Simulation summary

WC run on Os (P63/mmc) (remark: doubtful) finished: Fermi velocity averaged over the Fermi surface = 8.032 10⁵ m/s
PBE run on B2 CuPd finished: Fermi velocity averaged over the Fermi surface = 3.776 10⁵ m/s, free-carrier plasma energy averaged over all directions = 5.983 eV, (ρλ)_avg over directions = 8.813 10⁻¹⁶ Ω m²
PBE run on RhGa3 (Pm-3m, cubic), at the lattice parameters of RhAl3 (remark: doubtful) finished: Fermi velocity averaged over the Fermi surface = 4.666 10⁵ m/s
PBEsol run on NiAs-type rhodium monotelluride (remark: doubtful) finished: Fermi velocity averaged over the Fermi surface = 4.735 10⁵ m/s
LDA run on WRu2Al (Fm-3m, cubic) finished: Fermi velocity averaged over the Fermi surface = 2.500 10⁵ m/s, VRH shear modulus G = 64.85 GPa, VRH-averaged elastic modulus E = 181.2 GPa, C11 = 322.1 GPa, C12 = 278.1 GPa, C44 = 128.7 GPa
PBEsol run on β1-trinickel silicide, uniaxially strained by -1.6% along [111] finished: Fermi velocity averaged over the Fermi surface = 1.675 10⁵ m/s, free-carrier plasma energy averaged over all directions = 1.864 eV, intraband plasma frequency ωp (E ∥ ab) = 1.867 eV, bare c-axis plasma frequency ωp,c = 1.859 eV, (ρλ)_avg over directions = 24.07 10⁻¹⁶ Ω m², ρλ perpendicular to the c-axis = 24.26 10⁻¹⁶ Ω m²
PBEsol run on TiTaMoAl (P4mm, tetragonal) (remark: doubtful) finished: Fermi velocity averaged over the Fermi surface = 2.675 10⁵ m/s, out-of-plane (c-axis) ρλ product = 18.19 10⁻¹⁶ Ω m²
r2SCAN run on L12 ScGa3 (Pm-3m, cubic), (111) in-plane biaxial strain of -1.5% (remark: doubtful) finished: Fermi velocity averaged over the Fermi surface = 6.321 10⁵ m/s